Computed values

NbZrPb2O6 (P4/m); MACE-MPA-0 (machine-learned potential); enthalpy of formation -2.31 eV/atom
Ga5InP6 (P3m1); PBE; enthalpy of formation -0.36 eV/atom